Simulation summary

Task: estimate the HSE06 on r2SCAN geometries result for an O atom (bonded to 2 In and 1 Ga; 3.42 Å from the defect) at an O vacancy holding one H (charge -1; as H on metal; the missing O was bonded to 2 In, 1 Ga and 1 Zn; nearest metals Ga at 1.7 Å, Zn at 2.6 Å, In at 2.6 Å, In at 3.0 Å and Zn at 3.4 Å) in amorphous InGaZnO4 of low density (4.75 g/cm³) (remark: such values missed their lab check; a learned potential made the glass; it may ionize in a larger cell; metals trap two of the electrons, and in HSE06 such forms are almost never as stable as charge +1; includes a lasting rearrangement of the glass).
Answer: quadrupole coupling C_Q of ¹⁷O 5.44 MHz